Compound & System & Theory & Remark & Result \\
\hline
wurtzite AlN with Zn on 25% of the cation sites and W on 8.33% of the cation sites & stress-free, one quasi-random Al32Zn12W4N48 cell, single domain & r²SCAN+rVV10 & not checked against measurements; the gap is narrow, which makes responses unsure & piezoelectric stress constant e33 1.34 C/m²; piezoelectric stress constant e31 -0.40 C/m²; piezoelectric stress constant e15 -0.26 C/m²; piezoelectric modulus e$_{31}$,f of a laterally clamped film -0.85 C/m² \\
HfO$_{2}$ in the polar orthorhombic Pca2_1 phase & (011) film, +3% biaxial strain, single domain, axis 1 = long axis, axis 3 ∥ P (fluorite reference) & DFT-LDA & not checked against measurements & piezoelectric stress constant e33 -1.81 C/m²; piezoelectric stress constant e31 -2.98 C/m²; piezoelectric stress constant e32 -1.88 C/m²; piezoelectric stress constant e15 -0.56 C/m²; piezoelectric stress constant e24 0.62 C/m² \\
polar orthorhombic (Pca21) Hf0.5Zr0.5O2 with Pb on 9.38% of the cation sites and compensating vacancies on 4.69% of the O sites & stress-free, one quasi-random Zr15Hf14Pb3O61 cell, single domain, axis 1 the long one and 3 along the polarization as counted from fluorite & DFT (r2SCAN) & not checked against measurements & piezoelectric stress constant e33 -1.64 C/m²; piezoelectric stress constant e31 -1.93 C/m²; piezoelectric stress constant e32 -2.45 C/m²; piezoelectric stress constant e15 -0.38 C/m²; piezoelectric stress constant e24 0.55 C/m² \\
Zn$_{0.67}$Mg$_{0.33}$O:Se (wurtzite, 8.33% of anion sites substituted) & cell and ions relaxed to zero stress, one Zn$_{32}$Mg$_{16}$O$_{44}$Se$_{4}$ SQS cell, single ferroelectric domain & DFT (PBEsol) & not checked against measurements & piezoelectric stress constant e33 1.34 C/m²; piezoelectric stress constant e31 -0.56 C/m²; piezoelectric stress constant e15 -0.44 C/m²; piezoelectric modulus e$_{31}$,f of a laterally clamped film -1.24 C/m² \\
wurtzite AlN with Ca on 16.7% of the cation sites and Zr on 16.7% of the cation sites & stress-free, one quasi-random Al32Ca8Zr8N48 cell, single domain & hybrid DFT (HSE06) & not checked against measurements & piezoelectric stress constant e33 1.62 C/m²; piezoelectric stress constant e31 -0.81 C/m²; piezoelectric stress constant e15 -0.31 C/m²; piezoelectric modulus e$_{31}$,f of a laterally clamped film -1.66 C/m² \\
wz-GaN with a cation-site La concentration of 16.7% & (0001)-oriented film at 0% biaxial strain, single Ga$_{40}$La$_{8}$N$_{48}$ special quasirandom structure, monodomain & r²SCAN+rVV10 & not checked against measurements & piezoelectric stress constant e33 0.92 C/m²; piezoelectric stress constant e31 -0.52 C/m²; piezoelectric stress constant e15 -0.47 C/m²; piezoelectric modulus e$_{31}$,f of a laterally clamped film -0.85 C/m² \\
wurtzite AlN with 16.7% Ca and 16.7% Hf on the cation sublattice & cell and ions relaxed to zero stress, one Al$_{32}$Ca$_{8}$Hf$_{8}$N$_{48}$ SQS cell, single ferroelectric domain & DFT-LDA & not checked against measurements & piezoelectric stress constant e33 1.99 C/m²; piezoelectric stress constant e31 -0.75 C/m²; piezoelectric stress constant e15 -0.35 C/m²; piezoelectric modulus e$_{31}$,f of a laterally clamped film -1.90 C/m² \\
wurtzite GaN with Si on 6.25% of the cation sites and compensating vacancies on 2.08% of the cation sites & stress-free, one quasi-random Ga44Si3N48 cell, single domain & hybrid DFT (HSE06) & not checked against measurements & piezoelectric stress constant e33 0.79 C/m²; piezoelectric stress constant e31 -0.40 C/m²; piezoelectric stress constant e15 -0.30 C/m²; piezoelectric modulus e$_{31}$,f of a laterally clamped film -0.59 C/m² \\
wz-Al$_{0.83}$Sc$_{0.17}$N with a cation-site Lu concentration of 16.7% & cell and ions relaxed to zero stress, one Al$_{32}$Sc$_{8}$Lu$_{8}$N$_{48}$ SQS cell, single ferroelectric domain & DFT (r2SCAN) & not checked against measurements & piezoelectric stress constant e33 2.20 C/m²; piezoelectric stress constant e31 -0.69 C/m²; piezoelectric stress constant e15 -0.27 C/m²; piezoelectric modulus e$_{31}$,f of a laterally clamped film -1.93 C/m² \\
wurtzite AlN with silicon substituted on 18.8% of cation sites and a compensating cation-vacancy concentration of 6.25% of cation sites & cell and ions relaxed to zero stress, one Al$_{36}$Si$_{9}$N$_{48}$ SQS cell, single ferroelectric domain & hybrid DFT (HSE06) & not checked against measurements & piezoelectric stress constant e33 1.53 C/m²; piezoelectric stress constant e31 -0.60 C/m²; piezoelectric stress constant e15 -0.30 C/m²; piezoelectric modulus e$_{31}$,f of a laterally clamped film -1.04 C/m² \\
Pca2₁ ZrO$_{2}$ with 12.5% Nb on cation sites and 6.25% N on anion sites & σ = 0, Zr$_{28}$Nb$_{4}$O$_{60}$N$_{4}$ SQS (one configuration), monodomain, direction 1 = longest axis, direction 3 = +P defined from the fluorite structure & hybrid DFT (HSE06) & not checked against measurements & piezoelectric stress constant e33 -1.39 C/m²; piezoelectric stress constant e31 -2.64 C/m²; piezoelectric stress constant e32 -2.11 C/m²; piezoelectric stress constant e15 -0.46 C/m²; piezoelectric stress constant e24 0.77 C/m² \\
Hf$_{0.5}$Zr$_{0.5}$O$_{2}$ in the polar orthorhombic Pca2_1 phase & ε$_{biax}$ = -1%, (101) film, one Hf$_{16}$Zr$_{16}$O$_{64}$ SQS, monodomain, axes: 1 long, 3 along P (P = 0 in fluorite) & DFT (r2SCAN) & not checked against measurements & piezoelectric stress constant e33 -1.48 C/m²; piezoelectric stress constant e31 -1.73 C/m²; piezoelectric stress constant e32 -1.79 C/m²; piezoelectric stress constant e15 -0.28 C/m²; piezoelectric stress constant e24 0.67 C/m² \\
wz-ZnO with a cation-site Be concentration of 25% & (0001)-oriented film at +2% biaxial strain, single Zn$_{36}$Be$_{12}$O$_{48}$ special quasirandom structure, monodomain & DFT-LDA & not checked against measurements & piezoelectric stress constant e33 1.51 C/m²; piezoelectric stress constant e31 -0.45 C/m²; piezoelectric stress constant e15 -0.36 C/m²; piezoelectric modulus e$_{31}$,f of a laterally clamped film -1.19 C/m² \\
Sc- and Mo-codoped o-ZrO$_{2}$ (Pca2₁), Sc at 6.25% and Mo at 3.12% of the cation sublattice & σ = 0, Zr$_{29}$Sc$_{2}$MoO$_{64}$ SQS (one configuration), monodomain, direction 1 = longest axis, direction 3 = +P defined from the fluorite structure & DFT (PBEsol) & not checked against measurements & piezoelectric stress constant e33 -1.78 C/m²; piezoelectric stress constant e31 -2.15 C/m²; piezoelectric stress constant e32 -2.05 C/m²; piezoelectric stress constant e15 -0.33 C/m²; piezoelectric stress constant e24 0.79 C/m² \\
wurtzite GaN with 2.08% Li and 4.17% Zr on the cation sublattice & cell and ions relaxed to zero stress, one Ga$_{45}$Zr$_{2}$LiN$_{48}$ SQS cell, single ferroelectric domain & hybrid DFT (HSE06) & not checked against measurements & piezoelectric stress constant e33 0.93 C/m²; piezoelectric stress constant e31 -0.44 C/m²; piezoelectric stress constant e15 -0.29 C/m²; piezoelectric modulus e$_{31}$,f of a laterally clamped film -0.70 C/m² \\
Pca2₁ HfO$_{2}$ with Si on 6.25% of cation sites, the dopants filling neighbouring cation planes one after another along b & fully relaxed (zero stress), Hf$_{30}$Si$_{2}$O$_{64}$ supercell, single ferroelectric domain, Voigt axes 1 ∥ long lattice vector and 3 ∥ P counted from fluorite & r²SCAN+rVV10 & not checked against measurements; linear only in small strains & piezoelectric stress constant e33 -1.98 C/m²; piezoelectric stress constant e31 -2.34 C/m²; piezoelectric stress constant e32 -2.41 C/m²; piezoelectric stress constant e15 -0.71 C/m²; piezoelectric stress constant e24 0.38 C/m² \\
Al- and Nb-codoped o-HfO$_{2}$ (Pca2₁), Al at 6.25% and Nb at 6.25% of the cation sublattice & ε$_{biax}$ = 0%, (001) film, one Hf$_{28}$Al$_{2}$Nb$_{2}$O$_{64}$ SQS, monodomain, axes: 1 long, 3 along P (P = 0 in fluorite) & r²SCAN+rVV10 & not checked against measurements & piezoelectric stress constant e33 -1.52 C/m²; piezoelectric stress constant e31 -2.37 C/m²; piezoelectric stress constant e32 -1.71 C/m²; piezoelectric stress constant e15 -0.41 C/m²; piezoelectric stress constant e24 0.65 C/m² \\
polar orthorhombic (Pca21) Hf0.5Zr0.5O2 with Be on 9.38% of the cation sites and compensating vacancies on 4.69% of the O sites & stress-free, one quasi-random Zr15Hf14Be3O61 cell, single domain, axis 1 the long one and 3 along the polarization as counted from fluorite & r²SCAN+rVV10 & not checked against measurements & piezoelectric stress constant e33 -0.75 C/m²; piezoelectric stress constant e31 -0.96 C/m²; piezoelectric stress constant e32 -0.98 C/m²; piezoelectric stress constant e15 -0.05 C/m²; piezoelectric stress constant e24 0.44 C/m² \\
vacancy-compensated Gd-doped Pca2₁ HfO$_{2}$, Gd on 6.25% of cation sites and vacancies on 1.56% of O sites & ε$_{biax}$ = -2%, (001) film, one Hf$_{30}$Gd$_{2}$O$_{63}$ SQS, monodomain, axes: 1 long, 3 along P (P = 0 in fluorite) & r²SCAN+rVV10 & not checked against measurements & piezoelectric stress constant e33 -0.94 C/m²; piezoelectric stress constant e31 -0.77 C/m²; piezoelectric stress constant e32 -1.53 C/m²; piezoelectric stress constant e15 0.00 C/m²; piezoelectric stress constant e24 0.74 C/m² \\
wurtzite AlN with 8.33% Mg and 8.33% Ti on the cation sublattice & (0001)-oriented film at -3% biaxial strain, single Al$_{40}$Mg$_{4}$Ti$_{4}$N$_{48}$ special quasirandom structure, monodomain & DFT (PBEsol) & not checked against measurements & piezoelectric stress constant e33 1.24 C/m²; piezoelectric stress constant e31 -0.79 C/m²; piezoelectric stress constant e15 -0.51 C/m²; piezoelectric modulus e$_{31}$,f of a laterally clamped film -1.19 C/m² \\
Sc-doped wurtzite GaN (41.7% of cations replaced), dopants in full columns along [0001] & relaxed lattice, Ga$_{28}$Sc$_{20}$N$_{48}$ simulation cell, single ferroelectric domain & DFT (r2SCAN) & not checked against measurements & piezoelectric stress constant e33 1.85 C/m²; piezoelectric stress constant e31 -0.52 C/m²; piezoelectric stress constant e15 -0.23 C/m²; piezoelectric modulus e$_{31}$,f of a laterally clamped film -1.57 C/m² \\
wurtzite Al$_{0.75}$Sc$_{0.25}$N alloyed with Si at 8.33% of the metal sites and C at 8.33% of the non-metal sites & cell and ions relaxed to zero stress, one Al$_{32}$Sc$_{12}$Si$_{4}$C$_{4}$N$_{44}$ SQS cell, single ferroelectric domain & DFT-LDA & not checked against measurements & piezoelectric stress constant e33 2.69 C/m²; piezoelectric stress constant e31 -0.79 C/m²; piezoelectric stress constant e15 -0.26 C/m²; piezoelectric modulus e$_{31}$,f of a laterally clamped film -2.38 C/m² \\
Y- and V-codoped o-ZrO$_{2}$ (Pca2₁), Y at 3.12% and V at 3.12% of the cation sublattice & σ = 0, Zr$_{30}$YVO$_{64}$ SQS (one configuration), monodomain, direction 1 = longest axis, direction 3 = +P defined from the fluorite structure & DFT (r2SCAN) & not checked against measurements & piezoelectric stress constant e33 -1.62 C/m²; piezoelectric stress constant e31 -2.36 C/m²; piezoelectric stress constant e32 -2.01 C/m²; piezoelectric stress constant e15 -0.45 C/m²; piezoelectric stress constant e24 0.74 C/m² \\
wz-GaN with a cation-site La concentration of 8.33% & (0001)-oriented film at 0% biaxial strain, single Ga$_{44}$La$_{4}$N$_{48}$ special quasirandom structure, monodomain & DFT (r2SCAN) & not checked against measurements & piezoelectric stress constant e33 0.86 C/m²; piezoelectric stress constant e31 -0.45 C/m²; piezoelectric stress constant e15 -0.35 C/m²; piezoelectric modulus e$_{31}$,f of a laterally clamped film -0.71 C/m² \\
ZrO$_{2}$:Ce (Pca2₁, Ce on 6.25% of cation sites) & σ = 0, Zr$_{30}$Ce$_{2}$O$_{64}$ SQS (one configuration), monodomain, direction 1 = longest axis, direction 3 = +P defined from the fluorite structure & hybrid DFT (HSE06) & not checked against measurements & piezoelectric stress constant e33 -1.48 C/m²; piezoelectric stress constant e31 -1.99 C/m²; piezoelectric stress constant e32 -1.83 C/m²; piezoelectric stress constant e15 -0.30 C/m²; piezoelectric stress constant e24 0.65 C/m² \\
wurtzite AlN with Li on 8.33% of the cation sites and P on 8.33% of the cation sites & stress-free, one quasi-random Al40Li4P4N48 cell, single domain & DFT-LDA & not checked against measurements & piezoelectric stress constant e33 1.49 C/m²; piezoelectric stress constant e31 -0.62 C/m²; piezoelectric stress constant e15 -0.33 C/m²; piezoelectric modulus e$_{31}$,f of a laterally clamped film -1.18 C/m² \\
wz-AlN with a cation-site Yb concentration of 33.3% & cell and ions relaxed to zero stress, one Al$_{32}$Yb$_{16}$N$_{48}$ SQS cell, single ferroelectric domain & DFT-LDA & not checked against measurements & piezoelectric stress constant e33 2.37 C/m²; piezoelectric stress constant e31 -0.80 C/m²; piezoelectric stress constant e15 -0.35 C/m²; piezoelectric modulus e$_{31}$,f of a laterally clamped film -2.25 C/m² \\
vacancy-compensated Cr-doped Pca2₁ ZrO$_{2}$, Cr on 18.8% of cation sites and vacancies on 4.69% of O sites & σ = 0, Zr$_{26}$Cr$_{6}$O$_{61}$ SQS (one configuration), monodomain, direction 1 = longest axis, direction 3 = +P defined from the fluorite structure & DFT (r2SCAN) & not checked against measurements; the polar phase is strongly distorted & piezoelectric stress constant e33 -1.52 C/m²; piezoelectric stress constant e31 -0.53 C/m²; piezoelectric stress constant e32 -0.82 C/m²; piezoelectric stress constant e15 -0.04 C/m²; piezoelectric stress constant e24 0.60 C/m² \\
wurtzite AlN with Zn on 16.7% of the cation sites and Zr on 16.7% of the cation sites & (0001) film at +1% biaxial strain, one quasi-random Al32Zn8Zr8N48 cell, single domain & DFT (PBEsol) & not checked against measurements & piezoelectric stress constant e33 2.54 C/m²; piezoelectric stress constant e31 -0.66 C/m²; piezoelectric stress constant e15 -0.27 C/m²; piezoelectric modulus e$_{31}$,f of a laterally clamped film -2.03 C/m² \\
Y- and Mo-codoped o-ZrO$_{2}$ (Pca2₁), Y at 12.5% and Mo at 6.25% of the cation sublattice & σ = 0, Zr$_{26}$Y$_{4}$Mo$_{2}$O$_{64}$ SQS (one configuration), monodomain, direction 1 = longest axis, direction 3 = +P defined from the fluorite structure & r²SCAN+rVV10 & not checked against measurements & piezoelectric stress constant e33 -1.98 C/m²; piezoelectric stress constant e31 -2.19 C/m²; piezoelectric stress constant e32 -2.06 C/m²; piezoelectric stress constant e15 -0.30 C/m²; piezoelectric stress constant e24 0.72 C/m² \\
wurtzite AlN with 4.17% Sr and 4.17% Ti on the cation sublattice & cell and ions relaxed to zero stress, one Al$_{44}$Sr$_{2}$Ti$_{2}$N$_{48}$ SQS cell, single ferroelectric domain & r²SCAN+rVV10 & not checked against measurements & piezoelectric stress constant e33 1.63 C/m²; piezoelectric stress constant e31 -0.53 C/m²; piezoelectric stress constant e15 -0.34 C/m²; piezoelectric modulus e$_{31}$,f of a laterally clamped film -1.08 C/m² \\
polar orthorhombic (Pca21) HfO2 with Gd on 3.12% of the cation sites and F on 1.56% of the anion sites & stress-free, one quasi-random Hf31GdO63F cell, single domain, axis 1 the long one and 3 along the polarization as counted from fluorite & r²SCAN+rVV10 & not checked against measurements & piezoelectric stress constant e33 -1.41 C/m²; piezoelectric stress constant e31 -1.55 C/m²; piezoelectric stress constant e32 -1.44 C/m²; piezoelectric stress constant e15 -0.23 C/m²; piezoelectric stress constant e24 0.63 C/m² \\